First-principles data

Formula, Symmetry, Method, Result
MnAl2I2Br6, C2/m, r²SCAN+U+rVV10, mean electron effective mass 30.00 electron masses
CrScO₃, P2₁3, r²SCAN+U, elastic constant (C11) 315 GPa; elastic constant (C12) 146 GPa; elastic constant (C44) 113 GPa